First-principles data

| formula | system | theory | remark | result |
|---|---|---|---|---|
| MoF6 adsorbed on TiN(111), with a full layer of O in the places of the next N, and H on one O in three | coverage 1.08 per nm², intact | r2SCAN+rVV10 | not checked against measurements; an idealized termination; a bond of the surface opens | binding energy to the surface (negative if bound) -2.12 eV |
| amorphous In-Ga-Zn oxide (In:Ga:Zn = 2:1:1) | In atom (bonded to 7 O at 2.14 to 2.61 Å), defect-free, quenched sample 2 | r2SCAN with semicore states | such values missed their lab check, which had only other elements; a learned potential made the glass | indium-115 quadrupolar coupling C_Q -127 MHz |
| aqueous cleavage of the Si-Cl bond of Si(OSiH3)(OH)2-Cl (a cluster model of SiO2 with leftover Cl) by acid hydrolysis with H3O⁺ | 3 added explicit waters, c(etchant) = 1 mol/L, along the associative path | r2SCAN-D4/SMD//B3LYP-D4 | this method missed its lab check; probably too high, as the hydronium must stay beside the bond | Gibbs energy of activation at 25 °C taken as the largest increase from the reactants or any preceding minimum 60.8 kJ/mol; decadic logarithm of the Eyring–Polanyi rate per bond in s⁻¹ at 25 °C with etchant at 1 mol dm⁻³ 2.1 |
| gaseous RuO(OH) | name: hydroxooxoruthenium | binary-encounter-Bethe (BEB) theory on Hartree-Fock orbitals with an ωB97M-V threshold | not checked against measurements; Hartree-Fock's electronic state may differ from DFT's; a ground state's spin is unsure | electron-impact ionization rate constant (Maxwellian EEDF, T_e = 2 eV) 1.8e-16 m³/s; electron-impact ionization rate constant (Maxwellian EEDF, T_e = 3 eV) 1.4e-15 m³/s; electron-impact ionization rate constant (Maxwellian EEDF, T_e = 5 eV) 9.5e-15 m³/s; electron-impact ionization rate constant (Maxwellian EEDF, T_e = 10 eV) 5.1e-14 m³/s |